tetragonal NiCrV2 [P4/mmm] was studied in DFT (r2SCAN), where its magnetic moment equals 0.4 μB per atom.
Within DFT (r2SCAN), Y5Al2Sn [I4/mcm] is found to have a magnetic moment of 0.1 μB per atom.
Within r2SCAN+U, rhombohedral VTiSc2O6 [R3] is found to have a magnetic moment of 0.0 μB per atom.
Within DFT (r2SCAN), monoclinic Au8AgMn2 [C2/m] is found to have a magnetic moment of 0.0 μB per atom.